Calculated properties

* PdCoNiAuIn6 (Pm), +3% biaxial strain in the (001) plane, other dimensions held: PET-OMat-S (machine-learned potential) E_strain 19.68 meV per atom, average in-plane stress (σxx + σyy)/2 (tensile > 0) 4.789 GPa
* CoNi4Cu3 (P2/m), +1% biaxial strain in the (001) plane: HSE06 hybrid DFT (remark: doubtful) E_strain 2.041 meV per atom, average in-plane stress (σxx + σyy)/2 (tensile > 0) 2.607 GPa
* Ag3Co3CuRh (#115), -2.25% biaxial strain in the (110) plane, other dimensions held: SevenNet-l3i5 (machine-learned potential) E_strain 16.00 meV per atom, average in-plane stress (σxx + σyy)/2 (tensile > 0) -8.568 GPa
* RuRh8 (I4/mmm), -2% biaxial strain in the (001) plane: PET-OMAD-S (machine-learned potential) E_strain 18.31 meV per atom, average in-plane stress (σxx + σyy)/2 (tensile > 0) -11.46 GPa
* Zr2OsCo (R-3m), -3% biaxial strain in the (110) plane: SevenNet-0 (machine-learned potential) (remark: not the ground state) E_strain 15.70 meV per atom, average in-plane stress (σxx + σyy)/2 (tensile > 0) -5.167 GPa
* Pb4S5Sn (#166), +6.75% shear strain between [11-20] and [1-100]: r2SCAN meta-GGA E_strain 12.74 meV per atom, shearing stress (τ) 2.297 GPa
* Pb3Sn3S4Se2 (P3m1), -3% uniaxial strain along [11-20], other dimensions held: DFT (PBEsol) E_strain 7.421 meV per atom, uniaxial tensile stress (negative in compression) -3.194 GPa
* Na2O4U (#55), +4.5% shear strain between [100] and [010]: DFT (PBEsol) E_strain 2.408 meV per atom, shearing stress (τ) 1.237 GPa
* Ba2Bi2Zn (#72), +2.4% uniaxial strain along [010], other dimensions held: DFT (PBEsol) E_strain 3.771 meV per atom, uniaxial tensile stress (negative in compression) 1.423 GPa
* HfSe10Sn4 (#164), -1.5% uniaxial strain along [1-100]: r2SCAN+D3(BJ) E_strain 2.022 meV per atom, uniaxial tensile stress (negative in compression) -1.626 GPa
* BaBr6LaNa (#143), -0.5% biaxial strain in the (0001) plane: DFT (PBEsol) E_strain 0.195 meV per atom, average in-plane stress (σxx + σyy)/2 (tensile > 0) -0.195 GPa
* Nb2O5 (#51), -2% biaxial strain in the (001) plane: MACE-MPA-0 (machine-learned potential) E_strain 12.99 meV per atom, average in-plane stress (σxx + σyy)/2 (tensile > 0) -8.139 GPa
* SrCu (R-3m), +1.5% biaxial strain in the (0001) plane, other dimensions held: PET-OMat-S (machine-learned potential) E_strain 3.080 meV per atom, average in-plane stress (σxx + σyy)/2 (tensile > 0) 1.011 GPa
* Cd2Sn2PSb3 (C2), -1.2% biaxial strain in the (001) plane: MACE-MPA-0+D3(BJ) (machine-learned potential) E_strain 1.223 meV per atom, average in-plane stress (σxx + σyy)/2 (tensile > 0) -0.511 GPa
* Cs2O4U (#139), +2.25% biaxial strain in the (001) plane: PET-OMat-S+D3(BJ) (machine-learned potential) E_strain 8.824 meV per atom, average in-plane stress (σxx + σyy)/2 (tensile > 0) 2.921 GPa
* CdCoMnSi (#99), +1.2% biaxial strain in the (100) plane: PET-OMat-S (machine-learned potential) E_strain 2.693 meV per atom, average in-plane stress (σxx + σyy)/2 (tensile > 0) 2.610 GPa
* O8TiZr3 (#121), +1.6% biaxial strain in the (001) plane, other dimensions held: PET-MAD-S 1.6 (machine-learned potential) E_strain 9.671 meV per atom, average in-plane stress (σxx + σyy)/2 (tensile > 0) 8.449 GPa
* SnPtS4 (P-4m2), +3% uniaxial strain along [001], other dimensions held: r2SCAN meta-GGA E_strain 4.538 meV per atom, uniaxial tensile stress (negative in compression) 2.263 GPa
* STaTe3Zr (#156), -3% biaxial strain in the (0001) plane: rVV10 (remark: doubtful) E_strain 14.45 meV per atom
* β-InSe, +2% biaxial strain in the (0001) plane: rev-vdW-DF2 E_strain 4.893 meV per atom, average in-plane stress (σxx + σyy)/2 (tensile > 0) 1.254 GPa
* Ag8Ni (I4/mmm), +1.5% biaxial strain in the (001) plane: MACE-MPA-0 (machine-learned potential) E_strain 1.466 meV per atom, average in-plane stress (σxx + σyy)/2 (tensile > 0) 0.850 GPa
* MnPd9Ta2 (#139), +1.2% uniaxial strain along [100]: MACE-MPA-0 (machine-learned potential) (remark: not the ground state) E_strain 1.665 meV per atom, uniaxial tensile stress (negative in compression) 2.789 GPa
* AuCuPd6 (#123), +2.4% uniaxial strain along [001]: EAM (force field) E_strain 1.909 meV per atom, uniaxial tensile stress (negative in compression) 1.774 GPa
* O2V (#63), +0.75% biaxial strain in the (001) plane: PET-OMat-S (machine-learned potential) E_strain 0.850 meV per atom, average in-plane stress (σxx + σyy)/2 (tensile > 0) 1.480 GPa